compound; symmetry; functional; cell volume per atom [A^3/atom]
BaSr(CN₂)₂; P4/nbm; r2SCAN; 15.1
Sc₃SbTe; Pnma; PBEsol; 23.4